Calculated properties

Q: What does r2SCAN meta-GGA give for Ba2HgO6Ta in Fm-3m?
A: The net magnetization is 0.0 μ_B/atom.